Calculations on GaP(001) contacted by Bi with r²SCAN with HSE06 band edges (remark: this method failed a lab check: a barrier's change between two contacts on one III–V crystal; this method failed a lab check: a barrier's change between two nitrides or other such compounds on Si or Ge) yield an electron barrier of 1.15 eV and a hole barrier of 1.08 eV.

Calculations on Rh(001) on VN(001) (rock salt structure) with r²SCAN+rVV10 yield a work of separation of 3.08 J/m², a work of adhesion (at most twice the metal's surface energy) of 3.08 J/m², a contact angle of 90 degrees and a spacing of 1.82 Å.

With r²SCAN+rVV10, we obtain for orthorhombic AlGaN₂(010) [wurtzite (10-10)] with a trigonal Ti₆O(101̄0) overlayer a shortest distance across of 1.92 Å and an interface dipole of -0.72 eV.

With r²SCAN+rVV10 with HSE06 band edges, we obtain for the Al₃Sc(111)/AlN(101̄0) (wurtzite type) interface an electron barrier of 2.65 eV.